Calculated properties

## a-Si$_{3}$N$_{4}$ with 4.3 NH$_{2}$/nm² and 4.3 NH/nm², reaction N-H* + HfCp(NMe2)3 → N-Hf(C5H5)(NMe2)2* + HNMe2 (HfCp(NMe2)3 = (cyclopentadienyl)tris(dimethylamido)hafnium) at a full inhibitor layer of benzotriazole (bound by benzotriazole + NH2* → C6H4N3* + NH3; 3.4 per nm²), less one molecule per cell,, surface cell area 1.16 nm², p = 10 Pa
transition-state theory on r²SCAN+rVV10 results
remark: not checked against measurements; its edge-sharing tetrahedra may be unusually reactive; one patch of a glass that a learned potential made; the slab has a lower form; with estimated vibrations
Arrhenius E$_{a}$ of the reaction from the adsorbed state at 250 °C: 1.71 eV
log10 of the forward prefactor in s⁻¹ at 250 °C, with the adsorbed state as the initial state: 9.0
log10 of the first-order rate constant for reaction of the adsorbed species, in s⁻¹, at 250 °C: -7.5
log10 k$_{r}$ (reverse reaction, k$_{r}$ in s⁻¹) at 250 °C: 9.5
decadic logarithm of the reaction probability per incident molecule at 250 °C: -18.1

## amorphous In-Ga-Zn oxide (In:Ga:Zn = 1:1:4), O atom (bonded to 1 In and 2 Ga; 2.36 Å from the defect) at interstitial H (charge -1; as a hydroxyl; nearest metals Zn at 2.4 Å, Zn at 2.4 Å, Ga at 3.1 Å, In at 3.4 Å and Ga at 3.4 Å)
HSE06 on r²SCAN geometries results
remark: such values missed their lab check; a learned potential made the glass; metals trap two of the electrons, and in HSE06 such forms are almost never as stable as charge +1
C_Q (e²qQ/h) of ¹⁷O: 4.56 MHz

## amorphous SiO$_{2}$ surface at a coverage of 4.1 OH per nm², C atom (in C11H24HfN3; bonded to 3 H and N; one of 6 alike) of reacted HfCp(NMe2)3 (turned into C11H24HfN3 (with H from the slab, on O)), at a coverage of 0.69/nm²
HSE06 ΔSCF on r²SCAN+rVV10 geometries results
remark: not checked against measurements; one small patch, and a learned potential made the glass; the surface is metastable, as it has a lower form; other products may be lower
ΔBE(C 1s) vs. C bonded to 3 H and 1 N in HfCp(NMe2)3(g): -0.33 eV

## extra Sb atom in organosilicate glass (SiCOH) with CH$_{2}$ as a quarter of its bridges, q = 0, average of the lowest-energy sites of the cells
r2SCAN meta-GGA results
remark: the glass is a bond-switching model
Bader charge on the Sb atom: 0.73 e
total spin moment M$_{tot}$: 1 μB

## aqueous cleavage of the Si-Si bond of SiH(OH)-SiH2 in the ring SiH(OH)(SiH2)3 (a cluster model of amorphous silicon) by HF, associative pathway, 3 additional explicit waters, etchant concentration 1 mol/L
DLPNO-CCSD(T)/CBS//B3LYP-D4 plus ωB97M-V/SMD solvation results
remark: this method missed its lab check
largest free energy barrier at 25 °C measured from the reactants or any preceding minimum: 64.3 kJ/mol
decadic logarithm of the Eyring–Polanyi rate per bond in s⁻¹ at 25 °C with etchant at 1 mol dm⁻³: 1.5

## clean W(110), reaction Hf(NMe2)4 → C8H23HfN4* + H* (by C-H scission; Hf(NMe2)4 = tetrakis(dimethylamido)hafnium) at a full inhibitor layer of methanethiol (bound by MeSH → CH3S* + ½ H2; 8.1 per nm²), less one molecule per cell,, cell footprint 1.48 nm²
r²SCAN+rVV10 results
remark: not checked against measurements; a product has no bond to the surface, and might desorb; the reference layer relaxed to a lower form
energy change of reaction from isolated reactants to adsorbed products: 0.08 eV

## HF adsorbed on Ru(0001) with an N precoverage of 5.9 nm⁻², 1.02 nm² of surface per periodic cell
RPBE//rev-vdW-DF2 results
remark: the same calculation in rev-vdW-DF2 missed its lab check on clean surfaces
surface binding energy of the adsorbate, E$_{b}$ (negative if bound): -0.03 eV
adsorption energy difference from the bare surface (positive if weaker): -0.07 eV

## SiMe3(OMe) adsorbed on 4H-SiC(0001), with one OH on each top Si atom, associative (non-dissociative) adsorption at 1.02 nm⁻²
ωB97M-V//r²SCAN+rVV10 results
remark: not checked against measurements; an idealized termination
adsorption energy, negative when adsorption is favourable: -0.59 eV

## Ta(HBr)(NH)/ε-TaN(10$\bar{1}$1) (N-terminated surface)
optB88-vdW//rev-vdW-DF2 results
remark: the same calculation in rev-vdW-DF2 missed its lab check
energy of formation from Ta(s), HBr(g), NH$_{3}$(g) and H$_{2}$(g): -1.37 eV

## gaseous Sb(vinyl)2, name: divinylantimony
ωB97X-D3(BJ) results
Hirshfeld partial charge on antimony: 0.24 e
Hirshfeld charge on each vinyl ligand: -0.12 e
Hirshfeld spin population ρ$_{spin}$(Sb): 0.77
Hirshfeld spin population on each vinyl ligand: 0.12

## C-type O$_{3}$Y$_{2}$, B$_{\mathrm{i}}$ migration, path: the lowest for long-range travel, charge +3
r2SCAN meta-GGA results
remark: a rival form or path lies close; not checked against measurements
migration energy E$_{m}$ at ΔV/V$_{0}$ = -1.5% (hydrostatic): 2.201 eV
migration energy E$_{m}$ at ΔV/V$_{0}$ = +1.5% (hydrostatic): 2.293 eV
migration energy at -2% biaxial strain in the (001) plane for the most favorable orientation: 2.080 eV
migration energy at +2% biaxial strain in the (001) plane for the most favorable orientation: 2.092 eV
lowest migration barrier over all orientations with uniaxial stress along [110] giving -1% strain: 2.187 eV
lowest migration barrier over all orientations with uniaxial stress along [110] giving +1% strain: 2.249 eV

## SiH$_{2}$/Ir(211)
RPBE//rev-vdW-DF2 results
remark: the same calculation in rev-vdW-DF2 missed its lab check; some starts fell apart, so it may be short-lived
formation energy relative to SiH$_{4}$(g) and H$_{2}$(g): -1.45 eV

## V_O + 2 F near the m-HfO$_{2}$(001)/a-SiO$_{2}$ interface, 0.2 Å from interface 1, on the monoclinic HfO$_{2}$ side
TASK results
remark: one site in one model; shallow levels aren't counted; includes a wider rearrangement of the stack
q$_{stable}$ at E$_{F}$ = E$_{VBM}$ of monoclinic HfO$_{2}$: 0.00 e
defect charge state favoured when the Fermi level sits at the conduction-band minimum of m-HfO$_{2}$: -2 e

## rutile TiO2, stress-free, space group P42/mnm, the ideal rutile cell's axes a ≤ b
DFT-LDA results
remark: the same calculation in r2SCAN+rVV10 missed its lab check; undoped rutile TiO2 comes out much too soft
soft-mode frequency along the a axis: 129 cm^-1
soft-mode frequency (E ∥ b): 129 cm^-1
polar soft-mode frequency ω$_{SM}$ along c: 124 cm^-1
relative weight of the soft mode in the phonon part of the permittivity (E ∥ a): 0.97
ratio of the soft-mode dielectric strength to the ionic permittivity along b: 0.97
soft-mode fraction of the ionic dielectric constant along c: 1

## H atom elimination from CHF$_{2}$CHF upon gas-phase electron capture to leave the C$_{2}$HF$_{3}$⁻ anion, parent molecule: 1,2,2-trifluoroethyl radical
CCSD(T)//ωB97X-D3(BJ) results
remark: not checked against measurements
thermodynamic threshold (T = 0 K): 2.48 eV

## GaN (space group P6$_{3}$mc, hexagonal), interstitial Li at the threading mixed (a+c) dislocation, 1/3⟨11-23⟩(1$\bar{1}$00) slip system, dislocation line along [0001], lowest-energy core configuration found, 1 defect per 10.4 Å of dislocation length
dielectric-dependent r²SCAN hybrid on r²SCAN geometries results
remark: the same calculation in r2SCAN missed its lab check in Si; may not be converged with the cell's size
segregation energy to the dislocation for charge state +1, sign chosen so that positive means attraction: 1.94 eV